{"compound": "boron ingress at the (111) face of rhodium", "system": "starting at the energetically preferred surface site and ending at the preferred site in the first 2.15 Å below the surface, 1.8 B atoms/nm²", "method": "r2SCAN+rVV10 on rescaled rev-vdW-DF2 geometries", "remark": "not checked against measurements; the slab may have a lower magnetic state", "overall activation energy (no ZPE) [eV]": 1.32}
{"compound": "chlorinated monoclinic HfO2(-111), with 2.3 terminal Cl and 6.9 bridging Cl per nm²", "system": "etch step *HfCl3 + *O + HF(g) + H2O(g) → *HfCl3-F + *O-H + H2O(g) (HF splitting its H-F bond over HfCl3 and O, with H2O as the proton's relay), 1.31 nm² cell", "method": "rev-vdW-DF2//r2SCAN+rVV10", "remark": "not checked against measurements; a barrierless path may exist; a better way to the gas may need less; a higher saddle may lie on the way; a lower path may exist; includes the strain of a crowded layer; the products lie above the transition state; the saddle covers only a later part of the step", "effective barrier including desorption, defined as the largest rise from any state to a later state [eV]": 1.28}